Simulation summary

Task: estimate the r²SCAN result for a (023)-oriented surface of ordered In0.125Ga0.875N (No. 8).
Answer: surface energy γ 1.8 J/m²

Task: estimate the r²SCAN result for a (-211)-oriented surface of HgHf2Zr3Ta2O16 (No. 1).
Answer: surface energy γ 1.1 J/m²

Task: estimate the r²SCAN result for a (210)-oriented surface of Ca2GeSe4 (No. 62).
Answer: surface energy γ 0.5 J/m²

Q: What does r²SCAN give for a (101)-oriented surface of Na4CdTl3 (No. 115)?
A: The surface energy γ is 0.4 J/m².

Q: What does r²SCAN give for the (210) surface of MgGaAlO4 (P4122)?
A: The surface energy γ is 1.9 J/m².

Q: What does r²SCAN give for a (121)-oriented surface of ordered ZnSn0.5Si0.5As2 (No. 82)?
A: The surface energy γ is 0.8 J/m².

Q: What does r²SCAN give for a (101)-oriented surface of orthorhombic LaBO3?
A: The surface energy γ is 0.8 J/m².

Q: What does r2SCAN+D4 give for a (011)-oriented surface of (BF3)(SeOF2)(CF4)2 (No. 1)?
A: The surface energy γ is 0.1 J/m².

Task: estimate the r2SCAN+rVV10 result for a (111)-oriented surface of Cs2Si2Te2S3 (No. 198) (remark: may be polar).
Answer: surface energy γ 0.3 J/m²

Q: What does r²SCAN give for a (0001)-oriented surface of HfMo2O8 (No. 164)?
A: The surface energy γ is 0.1 J/m².

Q: What does r²SCAN give for the (120) surface of GeSi4C5 (I-4)?
A: The surface energy γ is 3.1 J/m².

Q: What does r²SCAN give for the (011) surface of Pb4TiSn2TeO13 (P21)?
A: The surface energy γ is 0.9 J/m².

Task: estimate the r2SCAN+rVV10 result for the (101) surface of RbAgCdTe2 (Pnma).
Answer: surface energy γ 0.4 J/m²

Task: estimate the r2SCAN+rVV10 result for a (20-1)-oriented surface of ordered Sb2Te0.5Se2.5 (No. 11).
Answer: surface energy γ 0.2 J/m²

Q: What does r²SCAN give for a (110)-oriented surface of Ca2Si5N8 (No. 9) (remark: may be polar)?
A: The surface energy γ is 2.2 J/m².

Task: estimate the r²SCAN result for a (01-12)-oriented surface of Y2Mn3Fe (No. 166).
Answer: surface energy γ 1.4 J/m²

Task: estimate the r²SCAN result for a (121)-oriented surface of CuSi2BAs4 (No. 82).
Answer: surface energy γ 0.8 J/m²

Q: What does r²SCAN give for a (100)-oriented surface of cubic perovskite SrCuO3?
A: The surface energy γ is 0.5 J/m².

Q: What does r²SCAN give for a (001)-oriented surface of Pt4ZnSi3 (No. 6)?
A: The surface energy γ is 1.5 J/m².

Q: What does r²SCAN give for a (103)-oriented surface of Ti2Ta2O9 (No. 141)?
A: The surface energy γ is 1.0 J/m².

Q: What does r²SCAN give for a (113)-oriented surface of Pt12Ga3Sb (No. 123)?
A: The surface energy γ is 1.6 J/m².

Task: estimate the r²SCAN result for the (301) surface of Ta2IrB2 (P4/mbm).
Answer: surface energy γ 3.1 J/m²

Q: What does r²SCAN give for the (01-12) surface of CaNb2O6 (P-3)?
A: The surface energy γ is 0.8 J/m².

Task: estimate the r²SCAN result for the (110) surface of Ir3Ge7 (Im-3m).
Answer: surface energy γ 1.2 J/m²